B3LYP-D4/C-PCM with 12 explicit outer waters gives [LaF2(OH)(H2O)4]⁰(aq) (capped-octahedral structure, singlet spin state) a ⟨d(La–F)⟩ of 2.409 Å, a mean La–O(hydroxido) bond length of 2.446 Å, an average La–O_w bond distance of 2.677 Å, a number of hydrogen bonds donated to outer-sphere water molecules of 7 and a H-bond count with outer waters (solute as acceptor) of 9.